{"formula": "a-InGaZnO (In:Ga:Zn = 2:3:1)", "case": "In atom (neighbours O at 2.03, 2.11, 2.11 and 2.12 Å; nearest metal Zn at 2.85 Å; 2.0 Å from the defect) at an O vacancy (charge +2; the missing O was bonded to 2 In, 1 Ga and 1 Zn; nearest metals In at 2.0 Å, Zn at 2.0 Å, In at 2.4 Å, Ga at 2.6 Å and Ga at 3.6 Å)", "xc": "DFT-r2SCAN", "remark": "such values missed their lab check, which had only other elements; a learned potential made the glass", "quadrupole coupling C_Q of ¹¹⁵In [MHz]": -295, "field-gradient asymmetry η": 0.61}
{"formula": "amorphous In-Zn oxide (In:Zn = 2:1)", "case": "In atom (bonded to 5 O at 2.02 to 2.24 Å), defect-free, quenched sample 8", "xc": "HSE06 on r²SCAN geometries", "remark": "such values missed their lab check, which had only other elements; a learned potential made the glass", "quadrupole coupling C_Q of ¹¹⁵In [MHz]": 368}